| Compound | Space group | Case | Functional | Remark | Result | expt. |
|---|---|---|---|---|---|---|
| SnHf3C2Ge2 | P3m1 | - | PET-OMat-S (machine-learned potential) | - | volume 20.2 Å³/atom | - |
| EuLaAu7 | R-3m | - | PBE+U | - | largest spin moment on one atom 6.740 μB | - |
| NiCo2S4 | Fd-3m | - | PBEsol | - | lattice constant a 9.196 Å; density 5.207 g/cm³; mean distance to the nearest neighbour 2.159 Å | a = 9.392 Å (spinel) |
| Mg2GeO4 | P-3m1 | +1% biaxial strain in the (0001) plane, other dimensions held | PBE | - | mean distance to the nearest neighbour 1.879 Å; shortest distance from Mg to its first shell of neighbours 2.059 Å; longest distance from Mg to its first shell of neighbours 2.258 Å | - |
| Hg4Te3Se | P-43m | - | PET-OMat-S+D3(BJ) (machine-learned potential) | - | lowest optical phonon at the zone centre (negative if imaginary) 10.37 cm⁻¹ | - |
| VHfSiN | R3m | - | PBEsol | - | density 8.708 g/cm³; mean distance to the nearest neighbour 2.206 Å; lattice constant a 3.086 Å; lattice constant c 18.83 Å; mean distance from the V site to its 3 nearest neighbours 2.029 Å | - |
| Tl4Ga4SSe7 | P3m1 | - | r2SCAN+D3(BJ) | - | mean electron effective mass 0.08 m_e | - |
| CdIn2SnO4 | P-3m1 | - | PBE+D3(BJ) | doubtful | density of states at the Fermi level 0.251 states/eV per atom | - |
| CsTlBrF2 | Imm2 | +2% uniaxial strain along [001] | PBE | - | volume 29.7 Å³/atom | - |
| BiSbTe3 | - | 2D sheet, biaxial strain ε∥ = +0.5% | PBE0@PBE | doubtful | electron affinity 3.92 eV | - |
| TiGeSiO6 | P2 | - | LDA | doubtful: it includes the strain energy of another functional's geometry | formation energy -2.65 eV/atom | - |
| Nb3TaO8 | Cmmm | - | r2SCAN | - | density 6.876 g/cm³; mean distance to the nearest neighbour 1.997 Å; lattice constant a 6.859 Å; lattice constant b 6.969 Å; lattice constant c 5.938 Å | - |
| BaPbZr2O6 | Pmm2 | - | MACE-MPA-0 (machine-learned potential) | without LO-TO splitting | highest zone-center phonon frequency 690 cm-1 | - |
| GaAl3 | C2/m | under biaxial strain of -1.5% in the (001) plane | PBE | - | longest distance from Al to its first shell of neighbours 2.898 Å; strain normal to the (001) plane 2.215 % | - |
| BaPbTi2O6 | Pm | -1% biaxial strain in the (001) plane | PBEsol | - | volume 12.4 Å³/atom | - |
| CsBa2AsCl2 | P-6m2 | - | revPBE | doubtful | hole mass (harmonic mean over directions) 1.601 m_e | - |
| GeSi2N4 | Pm | under biaxial strain of -1.2% in the (001) plane | PBEsol | - | hole mass (harmonic mean over directions) 1.345 m_e; energy relative to the unstrained cell 4.233 meV/atom; mean in-plane stress, positive in tension -5.053 GPa | - |
| NaAgF2 | P3m1 | - | r2SCAN | - | mean electron effective mass 0.68 m_e | - |
| wurtzite magnesium telluride | P6_3mc | under biaxial strain of -0.5% in the (0001) plane | revPBE | - | mean electron effective mass 0.19 m_e | - |
| Sc3Y2Al3N8 | Cm | - | PBE | - | mean electron effective mass 0.46 m_e | - |
| Ca4BiAs | I4mm | at 2 GPa | PBE | - | volume 29.2 Å³/atom | - |
| Ca2BiNbO6 | Amm2 | - | HSE06@PBE | - | calculated smallest direct gap 4.527 eV | - |
| WMo3S2Te6 | Imm2 | -2.25% [100] uniaxial strain, lateral dimensions fixed | PBE | - | calculated smallest direct gap 0.569 eV | - |
| RbLiSO | P3m1 | - | r2SCAN0 | - | calculated smallest direct gap 2.932 eV | - |